- LuSc3In2F14 (space group Imm2, no. 44): GGA-PBEsol median ħω of optical transitions 8.328 eV
- MnIr4CuAl2 (space group P4/mmm, no. 123): r²SCAN atomic volume 13.4 Å^3/atom
- Sc5RuAg4 (space group P4/mmm, no. 123): SCAN near-Fermi-level density of states (DOS, window half-width ≈ 0.2 eV) 0.659 states/eV per atom
- GeSi5 (space group C222), +1.5% biaxial strain in the (001) plane: HSE electron effective mass 0.26 m_0